Simulation summary

compound, symmetry, case, theory, remark, energy of formation [eV/atom]
tetragonal BaSr2SnO, P4/mmm, -, PBEsol, -, -1.5
monoclinic TlTe2, C2/m, -, WC, -, -0.1
cubic Laves phase TiCo2, -, -, TM, -, -0.3
cubic Pd3Al, Fm-3m, -, PBEsol, -, -0.6
monoclinic Ag2InSn, P21/m, -, MACE-MPA-0 (machine-learned potential), doubtful: it relaxed to a cell whose proportions differ from the given one's by over 8%, 0.0
orthorhombic Y4BSeS2, Imma, "Imma-type order, 62% pairs of dissimilar atoms", PET-MAD-S 1.6 (machine-learned potential), -, -1.7
rhombohedral LiSnAs, R-3m, -, LDA, doubtful: it includes the strain energy of another functional's geometry, -0.4
tetragonal LaPd2Zn2, I4/mmm, -, LDA, doubtful: it includes the strain energy of another functional's geometry, -0.6